Simulation summary

With r2SCAN meta-GGA, we obtain for La2Ni2Zn (Immm) an average Bader volume of La of 22.9 Å^3, an average Bader volume of Ni of 18.5 Å^3 and an average Bader volume of Zn of 18.9 Å^3.
With r2SCAN meta-GGA, we obtain for Hf4Co2AsP (Pm) an average Bader volume of Hf of 14.2 Å^3, an average Bader volume of Co of 17.4 Å^3, an average Bader volume of As of 21.1 Å^3 and an average Bader volume of P of 19.8 Å^3.
With r2SCAN meta-GGA, we obtain for Ag6Au5In (Immm) an average Bader volume of Ag of 16.3 Å^3, an average Bader volume of Au of 19.5 Å^3 and an average Bader volume of In of 16.8 Å^3.
With r2SCAN meta-GGA, we obtain for NbVP (P-62m) an average Bader volume of Nb of 14.1 Å^3, an average Bader volume of V of 10.4 Å^3 and an average Bader volume of P of 17.2 Å^3.
With r²SCAN+rVV10, we obtain for C8H6N2O (P2_1/c) an average Bader volume of C of 9.7 Å^3, an average Bader volume of H of 5.6 Å^3, an average Bader volume of O of 18.1 Å^3 and an average Bader volume of N of 14.4 Å^3.
Calculations on Nb2MnFe5B2 (P4/mbm) with r2SCAN meta-GGA yield an average Bader volume of Nb of 12.7 Å^3, an average Bader volume of Mn of 11.5 Å^3, an average Bader volume of Fe of 11.3 Å^3 and an average Bader volume of B of 8.5 Å^3.
With r²SCAN+U, we obtain for Pb8Ti8O23 (Pm) an average Bader volume of Pb of 20.1 Å^3, an average Bader volume of Ti of 8.0 Å^3 and an average Bader volume of O of 12.8 Å^3.
With r²SCAN+U, we obtain for CaCrO(AsO4) (P2_12_12_1) an average Bader volume of Ca of 12.4 Å^3, an average Bader volume of Cr of 7.8 Å^3, an average Bader volume of As of 7.2 Å^3 and an average Bader volume of O of 13.7 Å^3.
Calculations on CaRhB (P4/nmm) with r²SCAN+rVV10 yield an average Bader volume of Ca of 22.7 Å^3, an average Bader volume of Rh of 17.4 Å^3 and an average Bader volume of B of 18.1 Å^3.
With r²SCAN+rVV10, we obtain for BiSn5Se6 (C2/m) an average Bader volume of Bi of 25.7 Å^3, an average Bader volume of Sn of 24.0 Å^3 and an average Bader volume of Se of 29.7 Å^3.
With r2SCAN meta-GGA, we obtain for LiPbScO4 (Imma) an average Bader volume of Li of 3.7 Å^3, an average Bader volume of Pb of 13.9 Å^3, an average Bader volume of Sc of 8.4 Å^3 and an average Bader volume of O of 16.4 Å^3.
Calculations on magnesium metavanadate (MgV2O6) (C2/m) with r2SCAN meta-GGA yield an average Bader volume of Mg of 5.0 Å^3, an average Bader volume of V of 7.2 Å^3 and an average Bader volume of O of 15.8 Å^3.
With r²SCAN+rVV10, we obtain for MgSnTe2 (P3m1) an average Bader volume of Mg of 7.8 Å^3, an average Bader volume of Sn of 27.2 Å^3 and an average Bader volume of Te of 50.0 Å^3.
Calculations on C11H11BrS3Si (P-1) with r²SCAN+rVV10 yield an average Bader volume of Si of 4.5 Å^3, an average Bader volume of C of 12.0 Å^3, an average Bader volume of H of 7.0 Å^3, an average Bader volume of S of 25.7 Å^3 and an average Bader volume of Br of 34.7 Å^3.
With r²SCAN+U+rVV10, we obtain for TlWOCl4 (C2/m) an average Bader volume of Tl of 28.3 Å^3, an average Bader volume of W of 11.0 Å^3, an average Bader volume of O of 13.4 Å^3 and an average Bader volume of Cl of 27.6 Å^3.
Calculations on YZr5Ru6 (Cmmm) with r2SCAN meta-GGA yield an average Bader volume of Y of 13.3 Å^3, an average Bader volume of Zr of 13.2 Å^3 and an average Bader volume of Ru of 22.1 Å^3.